First-principles data

compound, space group, system, functional, energy of the lowest optically active exciton (with E_g from HSE06) [eV]
monoclinic Rb2ScInO4, "P2/m, no. 10", gap: HSE06, "the Bethe-Salpeter equation (on r2SCAN's bands, from HSE06's gap)", 4.15
K4HfTiO6, Cm, gap: HSE06, "the Bethe-Salpeter equation (on r2SCAN's bands, from HSE06's gap)", 3.57
SnBrF, Pnma, gap: HSE06, "the Bethe-Salpeter equation (on r2SCAN's bands, from HSE06's gap)", 3.41
orthorhombic RbCuO2, "Cmcm, no. 63", gap: HSE06, "the Bethe-Salpeter equation (on r2SCAN's bands, from HSE06's gap)", 2.61